{"compound": "CdGaSbSe", "space_group": "R3m", "system": "with the lattice vectors of CdGaAsSe", "method": "PET-OMat-S (machine-learned potential)", "lowest zone-center optical phonon frequency (negative if imaginary) [cm^-1]": 20.27}
{"compound": "Mg4GeSiO8", "space_group": "P3m1", "method": "GGA-PBEsol", "lowest zone-center optical phonon frequency (negative if imaginary) [cm^-1]": 133.2, "direction-averaged optical dielectric constant": 3.051, "average lattice thermal conductivity at room temperature [W/m-K]": 5.749, "lattice thermal conductivity perpendicular to the c axis at room temperature [W/m-K]": 4.287, "lattice thermal conductivity in the c direction at room temperature [W/m-K]": 8.673, "mean phonon thermal conductivity κph at room temperature, excluding phonon-isotope scattering [W/m-K]": 5.839}
{"compound": "Mg3SSe2", "space_group": "Immm", "system": "(001)-plane biaxial strain: +1%", "method": "r²SCAN", "lowest zone-center optical phonon frequency (negative if imaginary) [cm^-1]": 110.6, "average lattice thermal conductivity at room temperature [W/m-K]": 5.132, "mean phonon thermal conductivity κph at room temperature, excluding phonon-isotope scattering [W/m-K]": 5.206}
{"compound": "SrLaRh2N2", "space_group": "P-4m2", "method": "r²SCAN", "lowest zone-center optical phonon frequency (negative if imaginary) [cm^-1]": 81.75}
{"compound": "La2PtCuZn4", "space_group": "Amm2", "method": "GGA-PBEsol", "lowest zone-center optical phonon frequency (negative if imaginary) [cm^-1]": 65.36, "λ": 0.448, "electron mean free path at room temperature [nm]": 4.845}
{"compound": "Sr2AuO2Br", "space_group": "R-3m", "method": "GGA-PBEsol", "lowest zone-center optical phonon frequency (negative if imaginary) [cm^-1]": 52.95, "direction-averaged optical dielectric constant": 4.006, "n∞ (orientational average)": 2.001, "birefringence n∥ − n⊥ relative to the optic axis": -0.006}
{"compound": "Pb2SnSiAs4", "space_group": "I-4", "method": "PET-OMAD-S (machine-learned potential)", "lowest zone-center optical phonon frequency (negative if imaginary) [cm^-1]": -34.46}
{"compound": "CdHg2ZnS4", "space_group": "Cm", "system": "uniaxial strain ∥ [100]: -1.5%, transverse dimensions constant", "method": "r²SCAN", "lowest zone-center optical phonon frequency (negative if imaginary) [cm^-1]": 18.22}
{"compound": "Al4NP2As", "space_group": "P-4m2", "method": "GGA-PBEsol", "lowest zone-center optical phonon frequency (negative if imaginary) [cm^-1]": 82.08}
{"compound": "BaMgZn2Al2", "space_group": "P-3m1", "method": "MACE-MPA-0 (machine-learned potential)", "lowest zone-center optical phonon frequency (negative if imaginary) [cm^-1]": 66.91}
{"compound": "CeLiGe", "space_group": "P63/mmc", "method": "PET-OMat-S (machine-learned potential)", "lowest zone-center optical phonon frequency (negative if imaginary) [cm^-1]": 24.66}
{"compound": "SrCaNCl", "space_group": "R3m", "method": "GGA-PBEsol", "lowest zone-center optical phonon frequency (negative if imaginary) [cm^-1]": 115.2, "direction-averaged optical dielectric constant": 4.824, "average lattice thermal conductivity at room temperature [W/m-K]": 4.093, "lattice thermal conductivity perpendicular to the c axis at room temperature [W/m-K]": 5.049, "lattice thermal conductivity in the c direction at room temperature [W/m-K]": 2.181, "mean phonon thermal conductivity κph at room temperature, excluding phonon-isotope scattering [W/m-K]": 4.169}